monoclinic HfO2 in P21/c, interstitial Li, charge 0, spin 1/2, about C1 symmetry, nucleus: Hf with 7 O at 2.03 to 2.25 Å, 3.65 Å from the atom with the most spin by DD-PBE0 on HSE06 geometries (remark: hardly checked against measurements for such a metal; this charge is never the stable one; the orbital term is left out, and may be large; the isotropic part lacks core polarization) → isotropic ¹⁷⁷Hf hyperfine coupling a 9.58 MHz, axial ¹⁷⁷Hf hyperfine coupling b (A∥ = a + 2b) -0.34 MHz